Relaxed structures from a DFT study of B on Si's site next to interstitial O in SiGe (F-43m); an ordered alloy

They can include metastable forms, forms that only their symmetry keeps from distorting, and reference structures, such as a clean host or a free molecule. Many lattices were held, and may come from another functional. Learned potentials proposed many of the starting structures, and made any amorphous part.

A supercell with the defect (1 B, 32 Ge, 1 O and 31 Si atoms, charge -1), relaxed in r2SCAN:
65
Lattice="-0.0001 0 -11.0936 11.0935 0 0.0001 0 -11.0935 0" pbc="T T T"
Ge 2.815 -8.296 -11.08
O 0.359 -10.318 -10.188
Si 1.398 -4.118 -9.759
Si 9.648 -1.501 -9.811
Si 4.111 -1.389 -9.759
Si 6.941 -9.718 -9.719
Si 9.74 -6.958 -9.702
Si 4.175 -6.914 -9.698
Si 6.888 -4.198 -9.704
Si 1.544 -9.507 -9.479
Ge 0 -2.768 -8.353
Ge 8.376 -0.007 -8.38
Ge 2.851 -11.079 -8.272
Ge 5.567 -8.319 -8.322
Ge 8.33 -5.56 -8.337
Ge 2.782 -5.501 -8.33
Ge 5.532 -2.751 -8.344
Ge 0.059 -8.188 -8.184
Si 9.747 -9.707 -6.955
Si 9.716 -4.158 -6.951
Si 1.391 -1.372 -6.952
Si 6.953 -1.369 -6.954
Si 4.204 -9.698 -6.902
Si 6.949 -6.935 -6.935
Si 4.171 -4.137 -6.933
Si 1.426 -6.824 -6.829
Ge 8.328 -8.345 -5.561
Ge 5.55 -5.551 -5.551
Ge 8.332 -2.782 -5.554
Ge 2.792 -8.332 -5.512
Ge 11.086 -5.484 -5.481
Ge 2.764 -2.768 -5.548
Ge 0.007 -0.006 -5.541
Ge 5.541 -0.012 -5.532
Si 6.907 -9.711 -4.184
Si 9.71 -6.949 -4.162
Si 6.935 -4.166 -4.165
Si 1.412 -9.753 -4.126
Si 4.172 -6.935 -4.142
Si 1.377 -4.108 -4.11
Si 4.111 -1.373 -4.13
Si 9.741 -1.424 -4.147
Ge 8.264 -0.036 -2.853
Ge 0 -8.354 -2.78
Ge 5.533 -8.351 -2.757
Ge 8.33 -5.558 -2.78
Ge 2.765 -5.55 -2.771
Ge 5.517 -2.792 -2.793
Ge 0.125 -2.669 -2.652
Ge 2.634 -0.143 -2.637
Si 9.661 -9.794 -1.491
Si 4.112 -9.759 -1.389
Si 6.946 -6.955 -1.374
Si 1.381 -6.949 -1.381
Si 9.734 -4.152 -1.41
Si 4.104 -4.124 -1.376
B 1.376 -1.416 -1.443
Si 6.908 -1.409 -1.412
Ge 10.978 -0.392 -0.389
Ge 2.617 -2.628 -0.152
Ge 8.367 -8.376 -0.011
Ge 0.001 -5.549 0.001
Ge 5.521 -5.545 -0.014
Ge 8.241 -2.871 -0.032
Ge 5.545 -0.009 -0.006

A supercell with the defect (1 B, 32 Ge, 1 O and 31 Si atoms, charge -1), relaxed in HSE06:
65
Lattice="-0.0001 0 -11.0936 11.0935 0 0.0001 0 -11.0935 0" pbc="T T T"
Ge 2.827 -8.288 -11.079
Ge -0.001 -5.549 -11.092
O 0.399 -10.316 -10.228
Si 1.397 -4.118 -9.76
Si 9.653 -1.496 -9.809
Si 4.108 -1.391 -9.758
Si 6.939 -9.718 -9.718
Si 9.737 -6.958 -9.703
Si 4.181 -6.907 -9.695
Si 6.893 -4.195 -9.703
Si 1.555 -9.505 -9.482
Ge 0 -2.771 -8.351
Ge 8.373 -0.008 -8.379
Ge 2.851 -11.082 -8.267
Ge 5.567 -8.319 -8.319
Ge 8.33 -5.561 -8.336
Ge 2.781 -5.501 -8.329
Ge 5.531 -2.753 -8.344
Ge 0.058 -8.195 -8.189
Si 9.743 -9.707 -6.953
Si 6.95 -1.369 -6.954
Si 4.202 -9.696 -6.899
Si 6.948 -6.934 -6.934
Si 9.714 -4.159 -6.949
Si 4.17 -4.138 -6.932
Si 1.388 -1.374 -6.949
Si 1.422 -6.827 -6.833
Ge 8.328 -8.344 -5.558
Ge 8.33 -2.782 -5.553
Ge 2.788 -8.331 -5.511
Ge 5.549 -5.551 -5.549
Ge 11.085 -5.486 -5.482
Ge 2.765 -2.769 -5.546
Ge 0.004 -0.006 -5.539
Ge 5.539 -0.012 -5.531
Si 6.906 -9.711 -4.184
Si 9.71 -6.949 -4.16
Si 6.934 -4.165 -4.164
Si 1.409 -9.754 -4.126
Si 4.17 -6.934 -4.141
Si 1.378 -4.11 -4.112
Si 4.109 -1.372 -4.128
Si 9.739 -1.424 -4.145
Ge 8.261 -0.036 -2.852
Ge 5.533 -8.352 -2.757
Ge 11.092 -8.355 -2.777
Ge 2.765 -5.55 -2.769
Ge 8.329 -5.557 -2.779
Ge 5.516 -2.791 -2.79
Ge 0.128 -2.671 -2.654
Ge 2.627 -0.148 -2.634
Si 9.659 -9.797 -1.49
Si 4.11 -9.759 -1.39
Si 6.945 -6.954 -1.374
Si 1.381 -6.95 -1.379
Si 9.735 -4.15 -1.411
Si 4.102 -4.122 -1.375
B 1.371 -1.422 -1.448
Si 6.907 -1.408 -1.409
Ge 10.983 -0.393 -0.391
Ge 2.611 -2.626 -0.156
Ge 8.366 -8.378 -0.011
Ge 5.525 -5.541 -0.014
Ge 8.247 -2.867 -0.031
Ge 5.542 -0.009 -0.004

A supercell with the defect (1 B, 32 Ge, 1 O and 31 Si atoms, charge -1), relaxed in PBEsol:
65
Lattice="-0.0001 0 -11.0936 11.0935 0 0.0001 0 -11.0935 0" pbc="T T T"
Ge 2.804 -8.31 -11.09
Ge 0 -5.548 -11.092
O 0.306 -10.322 -10.145
Si 1.399 -4.114 -9.763
Si 9.649 -1.505 -9.816
Si 4.113 -1.396 -9.764
Si 6.941 -9.718 -9.719
Si 9.741 -6.962 -9.703
Si 4.164 -6.925 -9.702
Si 6.882 -4.206 -9.701
Si 1.538 -9.514 -9.473
Ge 0.001 -2.767 -8.353
Ge 8.383 -0.006 -8.385
Ge 2.854 -11.088 -8.276
Ge 5.567 -8.317 -8.324
Ge 8.332 -5.563 -8.339
Ge 2.782 -5.499 -8.334
Ge 5.535 -2.75 -8.342
Ge 0.062 -8.179 -8.176
Si 9.75 -9.707 -6.957
Si 9.715 -4.157 -6.953
Si 1.392 -1.373 -6.951
Si 6.959 -1.363 -6.957
Si 4.204 -9.697 -6.907
Si 6.949 -6.934 -6.936
Si 4.172 -4.138 -6.934
Si 1.429 -6.811 -6.821
Ge 8.328 -8.348 -5.564
Ge 5.551 -5.55 -5.551
Ge 8.333 -2.782 -5.554
Ge 2.791 -8.333 -5.516
Ge 11.082 -5.475 -5.474
Ge 2.765 -2.77 -5.549
Ge 0.009 -0.006 -5.539
Ge 5.54 -0.011 -5.535
Si 6.907 -9.71 -4.185
Si 9.708 -6.95 -4.164
Si 6.935 -4.164 -4.165
Si 1.416 -9.754 -4.126
Si 4.174 -6.936 -4.144
Si 1.377 -4.1 -4.103
Si 4.111 -1.372 -4.132
Si 9.747 -1.428 -4.144
Ge 8.267 -0.038 -2.856
Ge 0.001 -8.351 -2.783
Ge 5.538 -8.35 -2.757
Ge 8.331 -5.555 -2.781
Ge 2.767 -5.549 -2.774
Ge 5.519 -2.789 -2.791
Ge 0.134 -2.657 -2.636
Ge 2.634 -0.149 -2.634
Si 9.667 -9.795 -1.492
Si 4.114 -9.763 -1.396
Si 6.95 -6.954 -1.372
Si 1.38 -6.946 -1.385
Si 4.103 -4.122 -1.377
Si 9.738 -4.148 -1.411
B 1.386 -1.406 -1.439
Si 6.912 -1.407 -1.411
Ge 10.984 -0.395 -0.39
Ge 2.612 -2.622 -0.162
Ge 8.371 -8.38 -0.013
Ge 5.514 -5.551 -0.015
Ge 8.237 -2.879 -0.032
Ge 5.546 -0.009 -0.005

A supercell with the defect (1 B, 32 Ge, 1 O and 31 Si atoms, charge -1), relaxed in RPBE:
65
Lattice="-0.0001 0 -11.0936 11.0935 0 0.0001 0 -11.0935 0" pbc="T T T"
Ge 2.806 -8.309 -11.091
Ge 0 -5.548 -11.092
O 0.295 -10.308 -10.14
Si 1.401 -4.116 -9.762
Si 9.647 -1.508 -9.815
Si 4.114 -1.398 -9.763
Si 6.942 -9.718 -9.719
Si 9.743 -6.962 -9.701
Si 4.165 -6.925 -9.702
Si 6.882 -4.206 -9.701
Si 1.538 -9.509 -9.471
Ge 0.001 -2.769 -8.354
Ge 8.384 -0.006 -8.385
Ge 2.854 -11.089 -8.277
Ge 5.567 -8.318 -8.325
Ge 8.332 -5.563 -8.339
Ge 2.783 -5.498 -8.333
Ge 5.537 -2.749 -8.342
Ge 0.065 -8.173 -8.17
Si 9.75 -9.705 -6.957
Si 9.714 -4.158 -6.954
Si 1.391 -1.374 -6.953
Si 6.959 -1.363 -6.957
Si 4.203 -9.697 -6.907
Si 6.949 -6.935 -6.936
Si 4.174 -4.137 -6.934
Si 1.432 -6.806 -6.816
Ge 8.328 -8.347 -5.564
Ge 5.551 -5.551 -5.551
Ge 8.332 -2.781 -5.555
Ge 2.792 -8.332 -5.515
Ge 11.08 -5.473 -5.472
Ge 2.765 -2.77 -5.55
Ge 0.008 -0.006 -5.54
Ge 5.54 -0.012 -5.536
Si 6.906 -9.709 -4.187
Si 9.708 -6.951 -4.164
Si 6.936 -4.165 -4.165
Si 1.416 -9.754 -4.127
Si 4.175 -6.936 -4.142
Si 1.378 -4.101 -4.104
Si 4.111 -1.371 -4.133
Si 9.747 -1.429 -4.145
Ge 8.264 -0.039 -2.859
Ge 0.001 -8.352 -2.784
Ge 5.538 -8.349 -2.755
Ge 2.767 -5.551 -2.773
Ge 8.33 -5.557 -2.78
Ge 5.516 -2.791 -2.793
Ge 0.134 -2.659 -2.64
Ge 2.635 -0.147 -2.636
Si 9.664 -9.795 -1.495
Si 4.115 -9.763 -1.397
Si 6.951 -6.955 -1.37
Si 1.38 -6.948 -1.385
Si 4.103 -4.124 -1.375
Si 9.739 -4.149 -1.414
B 1.388 -1.408 -1.438
Si 6.91 -1.409 -1.412
Ge 10.98 -0.398 -0.393
Ge 2.615 -2.625 -0.159
Ge 8.373 -8.38 -0.012
Ge 5.514 -5.552 -0.015
Ge 8.236 -2.88 -0.034
Ge 5.546 -0.01 -0.006
